Computed values

[a mean-field microkinetic model on rev-vdW-DF2 (worse than guessing on published processes)] thermal ALD of NiSi on Ni/Si-terminated NiSi(010) (axes b < a < c) from NiCp2, then SiCl4, then H2, doses: 10 Pa for 2 s then 100 Pa for 10 s then 100 Pa for 10 s, with 5 s purges (remark: this model missed its lab check; growth from the precursor alone may be false; the model has no sink for the precursor's carbon, so any that stays limits growth; saturation is unsure, as dense layers rebuild the surface; self-limited growth, off the film's composition): net Ni growth per cycle (200 °C) = 0.94 atoms/nm², net Si growth per cycle (200 °C) = 0.00 atoms/nm², net Ni growth per cycle (400 °C) = 3.3 atoms/nm², net Si growth per cycle (400 °C) = 0.44 atoms/nm²